| compound | space group | system | method | remark | result |
|---|---|---|---|---|---|
| Y3Ge2Si2 | No. 12 | (001) surface plane, thickness t = 13.4 Å | DFT (LDA) | doubtful: it includes the strain energy of another functional's geometry | surface energy 1.30 J/m2 |
| Cs2PbF2Cl2 | I4/mmm | (100) surface, 12.2 Å film | DFT-r2SCAN | - | conduction band minimum below the vacuum level 1.29 eV |